Simulation summary

BaCu₄Se₃ in Cmcm was studied in PBEsol, where its DOS near EF (about ±0.4 eV) equals 0.090 states/eV per atom. Y2Hf3NbRh6 in I4mm was studied in PBEsol, where its DOS near EF (about ±0.4 eV) equals 0.854 states/eV per atom. Ca3Mn2N4 in C2/m (spins ferromagnetic) was studied in SOGGA, where its DOS near EF (about ±0.4 eV) equals 0.519 states/eV per atom, its spin polarization near the Fermi level equals 0.90 % and its largest on-site spin moment equals 0.466 μB. Within r²SCAN, Ba2CoB2O6 in R-3m (+3.6% biaxial strain in the (0001) plane) (remark: doubtful: the average over energy may be far from the value at the Fermi level itself, and can even change the other way) is found to have a DOS near EF (about ±0.4 eV) of 0.250 states/eV per atom.